DFT results

Ta<sub>2</sub>Sr<sub>4</sub>O<sub>9</sub> [P-3c1] by DFT (r2SCAN) -> phonon thermal conductivity κ<sub>ph</sub> in the direction where it is highest, from the Boltzmann equation with r2SCAN at room temperature 2.05 W m⁻¹ K⁻¹